Calculated properties

Task: estimate the r2SCAN meta-GGA result for Ag₂Te₂Se (C2/m) (+3.6% shear strain between [100] and [010]).
Answer: N(E) within ~0.2 eV of EF 0.534 states/eV per atom, strain-induced change in total energy 0.432 meV/atom and shear stress component 0.165 GPa

Q: What does WC give for W₄Nb (I4/m)?
A: The N(E) within ~0.2 eV of EF is 0.398 states/eV per atom.

Q: What does DFT (PBEsol) give for CuTe (R3m)?
A: The N(E) within ~0.2 eV of EF is 0.637 states/eV per atom.

Q: What does DFT-LDA give for NiTe (R-3m)?
A: The N(E) within ~0.2 eV of EF is 0.679 states/eV per atom and the ⟨vF⟩ is 5.027 10⁵ m/s.

Q: What does AM05 give for PbSi6C (P3m1)?
A: The N(E) within ~0.2 eV of EF is 0.231 states/eV per atom.

Task: estimate the r2SCAN+SOC result for Co2HfSi2 (I4/mmm) (+3% biaxial strain in the (100) plane).
Answer: N(E) within ~0.2 eV of EF 0.433 states/eV per atom, strain-induced change in total energy 25.85 meV/atom and direction-averaged in-plane stress σip (positive for tension) 10.06 GPa

Q: What does optB88-vdW give for NaCl-type InSe (+0.75% biaxial strain in the (001) plane)?
A: The N(E) within ~0.2 eV of EF is 0.535 states/eV per atom and the ⟨vF⟩ is 7.793 10⁵ m/s.

Q: What does GFN1-xTB (tight binding) give for Si3C2 (Cm) (-0.8% biaxial strain in the (001) plane)?
A: The N(E) within ~0.2 eV of EF is 0.219 states/eV per atom, the strain-induced change in total energy is 0.896 meV/atom and the direction-averaged in-plane stress σip (positive for tension) is -1.444 GPa.